DFT results

| formula | space group | case | method | WF [eV] |
|---|---|---|---|---|
| LaScAgGa | F-43m | (110)-oriented surface, 12.6 Å film | DFT (r2SCAN) | 3.15 |